DFT results

| crystal | symmetry | method | mean bond length between the Mn site and its 3 nearest neighbours [Å] |
|---|---|---|---|
| MnPdOSe | Cm, monoclinic | DFT-LDA | 1.934 |